First-principles data

NH4CuCl3 [No. 16] by r2SCAN+rVV10 -> net magnetic moment 0.00 μB per atom
PbK2F6 [No. 14] by r2SCAN+rVV10 -> volume 17.0 Å³ per atom
MgK4P2 [No. 166] by r²SCAN -> formation energy -0.47 eV per atom
K5TlO4 [Pmmn] by r²SCAN -> formation energy -1.24 eV per atom
La2Be2I [P63/mmc] by GGA-PBE -> formation energy -0.42 eV per atom
Co6H [No. 12] by r²SCAN -> volume that the moments add 9.31 %, magnetic deformation 1.76 %
Rh4Y3Si4 [No. 217] by r²SCAN -> net magnetic moment 0.00 μB per atom
Fe2O(SO4)2(OH)·H2O [No. 1] by r2SCAN+U -> calculated least direct gap 1.99 eV
Ba2Fe2O5 [Imma] by r²SCAN -> density 5.90 g/cm³, energy above competing phases 1 meV/atom, cohesive energy 5.39 eV/atom
MgSiSe3 [No. 4] by r2SCAN+rVV10 -> formation energy -0.85 eV per atom
SnAlTi6H2 [No. 225] by r²SCAN -> volume 13.9 Å³ per atom
brannerite-type V2MgO6 by r2SCAN+rVV10 -> shear modulus 52 GPa, Young's modulus 133 GPa
BeHf [No. 221] by r²SCAN -> formation energy -0.11 eV per atom
C36 TaZn2 [P63/mmc] by r²SCAN -> net magnetic moment 0.00 μB per atom
FeSm3O6 [No. 36] by r2SCAN+U -> bulk modulus 143 GPa
FeHf6Te2 [No. 189] by r²SCAN -> volume 20.4 Å³ per atom